Computed values

(10-10) wurtzite copper(I) iodide surface (space group #186), film 3.7 angstroms in thickness; PBE+D3; electron affinity 2.19 eV [expt.: CuI (F-43m): electron affinity = 3 eV]
WS₂ (tungsten disulfide), 2D sheet; DFT-PBEsol; electron affinity 3.80 eV
SrI₂ (strontium iodide) (space group #62), (100) slab, film 6.3 angstroms in thickness; DFT-PBE; electron affinity 2.42 eV
(11-20) HfSiC₂ surface (space group #156), film 8.3 angstroms in thickness; DFT (r2SCAN); electron affinity 2.83 eV